Computed values

Hf₄V₂CN (P3̄m1); HSE06 hybrid DFT; total magnetic moment per atom 0.5 μ_B/atom